Bi monomer on Mo(211) by transition-state theory on r²SCAN+rVV10 (remark: this method missed its lab check on barriers; the slab's magnetism may be an artefact; the prefactor is assumed, and may be tenfold off) -> rate per path of exchange with a surface atom (25 °C) 3.3e-18 s⁻¹, rate per path of exchange with a surface atom (100 °C) 2.9e-12 s⁻¹, rate per path of exchange with a surface atom (250 °C) 1.7e-05 s⁻¹, rate per path of exchange with a surface atom (400 °C) 0.098 s⁻¹
an adlayer of atomic N on Rh(100), 1.16 nm² cell by RPBE//rev-vdW-DF2 (remark: the surface itself rearranges) -> mean formation energy per adsorbate (8.6 per nm², against N2(g)) 0.18 eV, mean formation energy per adsorbate (10.3 per nm², against N2(g)) 0.41 eV, mean formation energy per adsorbate (12.0 per nm², against N2(g)) 0.62 eV, mean formation energy per adsorbate (13.8 per nm², against N2(g)) 0.76 eV
hydroxylated monoclinic HfO2(-111), with 2.3 terminal OH and 2.3 bridging OH per nm², band of the Si-O stretch of O bonded to three Hf and Si (mixed with the Hf-O stretch of O bonded to Hf and Si; one mode per cell) at the reacting site after the step O-H* + Si(nPr)Cl3 → O-Si(nPr)Cl2* + HCl, 1.3 nm² cell by r²SCAN+rVV10 (remark: such values missed their lab check in r2SCAN+rVV10; the product may have lower forms) -> harmonic wavenumber 596 cm-1, harmonic wavenumber with D in place of H 586 cm-1
indium gallium oxide (amorphous, 1 In per 1 Ga), O atom (bonded to 2 In and 1 Ga; 2.72 Å from the defect) at an O vacancy (charge 0; the missing O was bonded to 3 Ga; nearest metals Ga at 1.5 Å, Ga at 1.6 Å, Ga at 2.4 Å, In at 3.4 Å and Ga at 3.4 Å) by r²SCAN (remark: not checked against measurements; a learned potential made the glass; with the core hole its sign may differ) -> initial-state O 1s binding-energy shift (relative to its element's mean in the defect-free film) 0.00 eV, initial-state O 1s binding-energy shift (relative to the same atom without the defect) 0.07 eV
gaseous ScCl2(NHtBu), name: (tert-butylamido)dichloroscandium by ωB97M-V without VV10//ωB97X-D3(BJ) (remark: not checked against measurements) -> mean static electronic polarizability 18.1 Å³
interstitial H near the interface of HfO2/SiO2 on Si(001), 2.0 Å into the amorphous HfO2 from interface 3, the second interface of SiO2 with HfO2, bonded to 1 O at charge +1, bonded to 2 Hf at charge -1, Fermi level at the VBM of Si, against H2 molecules by HISS (remark: one site in one model; not checked against measurements) -> formation energy (charge +1) -0.21 eV
a shorted capacitor of wurtzite Al0.67Sc0.33N (0001) between Pt(111) electrodes, 8 cation planes thick, ordered alloy with zigzag chains of the rarer cation, fcc Pt strained to fit the film, abrupt single-domain model, with Ti in place of the metal of the electrode's first plane at its top interface, polarized toward the top interface by r²SCAN+rVV10 (remark: not checked against measurements; an electrode reconstructed) -> out-of-plane electric field in the film (negative if it opposes the polarization) -5.0 MV/cm
amorphous In-Ga-Zn-O (In:Ga:Zn = 1:1:2), O atom (bonded to 1 Ga and 2 Zn at 1.82 to 1.91 Å), no defects, quench #8 by r²SCAN (remark: such values missed their lab check; a learned potential made the glass) -> quadrupole coupling C_Q of ¹⁷O 4.42 MHz, field-gradient asymmetry η 0.41